formula; symmetry; case; method; remark; result; lab value
tetragonal SnS2 (tin disulfide); I4/m; -1.5% uniaxial strain along [001]; LDA; -; "harmonic average of the effective mass of holes over crystal directions 0.946 mₑ; strain-induced change in total energy 1.628 meV per atom; uniaxial stress σ (positive in tension) -1.339 GPa"; -
lonsdaleite germanium; -; at 1.5 GPa; GFN1-xTB (tight binding); -; enthalpy referenced to the diamond-type (A4) structure 4.760 meV per atom; -
rhombohedral C2PbSi; R3m; -1% biaxial strain in the (0001) plane; PBE0@PBE; -; computed E_gap 1.87 eV; -
tetragonal InAlN2 (indium aluminum nitride); I-42d; -; PBEsol; -; volume 12.7 Å³ per atom; -
AsI3; R-3; -; GLLB-SC; -; conduction-band effective mass 0.67 mₑ; -
anatase (titanium dioxide); -; +2.4% uniaxial strain along [001]; Buckingham (force field); -; "strain-induced change in total energy 3.274 meV per atom; uniaxial stress σ (positive in tension) 3.815 GPa"; -
Sr2PbTiO6; I4/m; -; PBE; without LO-TO splitting; highest-frequency Γ mode without LO–TO splitting 690 1/cm; -
zinc-blende indium arsenide; -; +2% uniaxial strain along [001], other dimensions held; PBEsol; -; "strain-induced change in total energy 2.681 meV per atom; uniaxial stress σ (positive in tension) 1.526 GPa"; -
trigonal Se3TeW2; P3m1; +2% biaxial strain in the (0001) plane; PBE+D3(BJ); -; "harmonic average of the effective mass of holes over crystal directions 0.819 mₑ; strain-induced change in total energy 10.52 meV per atom; mean in-plane stress (negative in compression) 3.959 GPa"; -
TiTa2Al9; Fmmm; +1.5% biaxial strain in the (001) plane; vdW-DF-C09; -; DOS near E_F (about ±0.4 eV) 0.269 states/eV per atom; -
rhombohedral Ga2InAl2N5 (gallium indium aluminum nitride); R3m; -; MACE-MPA-0+D3(BJ) (machine-learned potential); -; "elastic stiffness c44 120.4 GPa; VRH Poisson's ratio 0.252; longitudinal acoustic velocity (polycrystalline average) 7.853 km s⁻¹; v_t (polycrystal) 4.521 km s⁻¹; Debye temperature from elastic wave velocities 703.4 K"; -
rhombohedral AsS3Sc3; R3m; on the lattice of Tl3AsS3; r2SCAN; -; "mean distance to the closest neighbouring atom 2.363 Å; mean distance d_avg of the 3 nearest atoms from the Sc site 2.362 Å"; -
PtAgCu4; Pm; +0.5% biaxial strain in the (001) plane; PBEsol; -; volume 13.0 Å³ per atom; -
monoclinic SnGe13 (tin germanide); Cm; -2% biaxial strain in the (010) plane; LDA; -; volume 21.9 Å³ per atom; -
SrAl2ZrO6; P4/mmm; at 6 GPa; rigid-ion Morse (force field); -; volume 9.9 Å³ per atom; -
tetragonal BaSrTi2O6 (BST50); P4mm; -; PBEsol; -; computed E_gap 1.83 eV; Ba0.5Sr0.5TiO3 (alloy, Pm-3m): optical gap = 3.05 eV (film, spin-coated at 5500 rpm on Si(100), annealed 850 C, reflectance Tauc plot)